Simulation summary

compound  symmetry  case  method  average volume per atom [A^3/atom]
gamma-TiAl  P4/mmm  -  BEEF-vdW  16.2
ScVO3  R3c  -  MACE-MPA-0 (machine-learned potential)  11.3
ordered KMgAs0.5Sb0.5  P4mm  -  DFT (PBEsol)  28.9
epsilon-InSe  P-6m2  +1.5% uniaxial strain along [11-20]  rVV10  30.8
Ta3VCr8  P-4m2  -  r²SCAN-L  13.3
BaSrAl4S4Se4  C222  at 4 GPa  PET-OMat-S (machine-learned potential)  24.5
InGa2Sb3  C222  -  DFT (r2SCAN)  30.9
ordered Na0.5Li0.5BeP  P-3m1  -  DFT (r2SCAN)  15.6